Crystal; Space group; System; Theory; Remark; Result
α-quartz SiO2; P3221, No. 154; Ga–C defect pair (Ga_{Si}–C_{Si}); PBE0; -; (0/1-) defect level above the top of the valence band 2.51 eV
orthorhombic SrY2S4; Cmcm, No. 63; Zr-for-Y substitution, growth conditions giving the lowest defect formation energy; r2SCAN+rVV10 with HSE06 band edges; further charges may be stable; formation energy (EF = Eg/2) -0.60 eV
orthorhombic HfWSi (001) surface; Pnma, No. 62; terminated by Hf over Si; r2SCAN; -; outward displacement of the outermost Hf atoms relative to the slab centre -0.14 Å
monoclinic Cu2CdSnSe2S2; C2, No. 5; Sb-for-Sn substitution; r2SCAN with HSE06 band edges; -; "zero-phonon line (ZPL) for hole capture at q = 0 0.64 eV; relaxation energy for hole capture in charge state 0 0.16 eV; average phonon energy for hole capture in charge state 0 21 meV; lower limit on the Huang–Rhys factor for hole capture by a center of charge 0 7.5; classical energy barrier for hole capture by multiphonon emission at charge 0 0.37 eV; PL band maximum ħω_max for radiative capture of a VBM hole in charge state 0 0.48 eV"
monoclinic AgBi3Te5; C2/m, No. 12; missing Te atom, lattice site 4i, frac. coords [0.34, 0, 0.76]; r2SCAN+rVV10 with HSE06 band edges; further charges may be stable; "zero-phonon line (ZPL) for hole capture at q = +1 0.35 eV; relaxation energy for hole capture in charge state +1 0.22 eV; average phonon energy for hole capture in charge state +1 10 meV; lower limit on the Huang–Rhys factor for hole capture by a center of charge +1 22.1; classical energy barrier for hole capture by multiphonon emission at charge +1 0.02 eV"
SrLaO2(O2); Cm; (110) surface, ending in Sr over O; r2SCAN; -; work function φ 2.94 eV
CaNiCoGe2; I4/mmm, No. 139; randomly mixed alloy; r2SCAN; -; "average magnitude of the local Co spin moment (atomic spheres) 0.99 Bohr magnetons; average magnitude of the local Ni spin moment (atomic spheres) 0.11 Bohr magnetons"
rhombohedral Bi8Te3; R-3m, No. 166; -; r2SCAN+rVV10; -; "smallest bismuth–bismuth separation d_min 3.06 Å; shortest Bi–Te distance 3.08 Å"
tetragonal Ag2BeSiSe4; I-4, No. 82; interstitial H atom; r2SCAN with HSE06 band edges; -; "(1+/1-) defect level above the top of the valence band 1.28 eV; (1+/1-) defect level below the bottom of the conduction band 1.16 eV"
hexagonal NaSm3SiS7 (10-10) surface; P63, No. 173; terminated by S over S and Sm; r2SCAN; -; surface energy per unit area 0.70 J/m²
Ti5Ge0.75Ga2.25; P63/mcm, No. 193; randomly mixed alloy; r2SCAN; -; "mixing energy -7.6 meV per atom; mixing enthalpy interaction parameter -0.108 eV per shared site; net spin magnetic moment per atom 0.14 μB/atom; density 5.73 g cm⁻³; departure of the cell volume from Vegard's law (positive if larger) -0.1 %"
HfO2; Pca21; Mg on Hf's site next to Sr on Hf's site; HSE06; the host may rearrange around Mg_Hf–Sr_Hf(-2); net spin moment at charge -2 0 Bohr magnetons
tetragonal Hf2ON2; I4/mmm, No. 139; S-for-N substitution; r2SCAN with HSE06 band edges; -; "number of unpaired electrons in the +1 charge state 0.00; number of unpaired electrons in the 0 charge state 1; number of unpaired electrons in the -1 charge state 0.00"
cubic Li2PdSb (111) surface; F-43m, No. 216; terminated by Li over Sb; r2SCAN; -; work function φ 2.97 eV
orthorhombic Ti5Te; Cmmm, No. 65; -; r2SCAN; -; "smallest titanium–titanium separation d_min 2.83 Å; shortest Ti–Te distance 2.86 Å"
double perovskite Sr2ScSbO6; P21/c, No. 14; Sc-on-Sb antisite; r2SCAN with HSE06 band edges; further charges may be stable; emission FWHM at 300 K for electron capture in charge state -1 0.63 eV
orthorhombic Cs2WO4 (101) surface; Pnma, No. 62; terminated by O over O, from the bulk band edges; HSE06; -; ionization potential 7.77 eV
hexagonal Hf2GaC (0001) surface; P63/mmc, No. 194; terminated by Hf over C; r2SCAN; -; work function φ 4.70 eV
monoclinic CaAcAgTe3; P21/m, No. 11; missing Ac atom, growth conditions giving the lowest defect formation energy; r2SCAN+rVV10 with HSE06 band edges; further charges may be stable; "formation energy (charge +1, Fermi level at VBM) 2.54 eV; formation energy (charge 0, Fermi level at VBM) 3.30 eV; formation energy (charge -1, Fermi level at VBM) 3.48 eV; formation energy (charge -3, Fermi level at VBM) 4.15 eV"
rhombohedral Mn3WO6 (01-12) surface; R-3, No. 148; terminated by MnO2 over Mn, from the bulk band edges; HSE06; -; ionization potential 5.33 eV
monoclinic SrLaMgTaO6; Pc, No. 7; Li-for-Mg substitution; r2SCAN with HSE06 band edges; further charges may be stable; "(2+/0) defect level above the top of the valence band 0.87 eV; (2+/0) defect level below the bottom of the conduction band 4.93 eV; (0/1-) defect level above the top of the valence band 0.97 eV; (0/1-) defect level below the bottom of the conduction band 4.83 eV"
rutile SnO2; P42/mnm; N on O's site next to Ta on Sn's site; PBE0; -; "Eb (positive if bound) for (N_{O}-Ta_{Sn})[1+] from N_{O}[0] + Ta_{Sn}[1+] -0.17 eV; Eb (positive if bound) for (N_{O}-Ta_{Sn})[0] from N_{O}[1-] + Ta_{Sn}[1+] 0.78 eV"
monoclinic SrAg2MnV2O8 (10-2) surface; C2/c, No. 15; terminated by O over O, O and V; r2SCAN+U; -; surface energy per unit area 0.61 J/m²
Pb6Se5; C2/m; (10-1) surface, ending in Pb6Se5 over Pb6Se5; r2SCAN+rVV10; -; average surface stress (fxx + fyy)/2 (positive in tension) -0.4 N/m